DFT results

interstitial-type O defect near the boundary of non-crystalline HfO2 on non-crystalline Al2O3, interface 2, depth 4.4 Å into a-HfO2, CN(Hf) = 1 and CN(O) = 2 for charge +2, CN(Hf) = 3 for charge -2 by DFT-HSE06 (remark: one site in one model; a metastable level; the glass itself may hold the carrier; not converged with the cell's size; this method missed its lab check; includes rebonding) => unrelaxed trap level (-1 → -2, initial-state geometry) above the valence band top of amorphous HfO2 2.24 eV, lattice relaxation energy following the vertical -1 → -2 transition 1.61 eV, ΔQ (-1/-2) 5.1 amu^½ Å
carbon substituting for hafnium near the interface of amorphous HfO2 on amorphous SiO2, d = 0.1 Å from interface 2 into a-SiO2, local coordination 7 × O by DFT-HSE06 (remark: one site in one model; a metastable level; includes a wider rearrangement of the stack; not converged with the cell's size; this method missed its lab check; includes rebonding) => unrelaxed trap level (-1 → 0, initial-state geometry) above the valence band top of amorphous HfO2 2.96 eV, lattice relaxation energy following the vertical -1 → 0 transition 1.71 eV, ΔQ (0/-1) 17.5 amu^½ Å